{"compound": "hafnium diselenide (0001) (P-3m1)/alumina(0001) (R-3c) interface", "method": "r2SCAN+rVV10", "work of separation [J/m²]": 0.437, "shortest distance across [Å]": 2.83, "interface dipole [eV]": -0.513}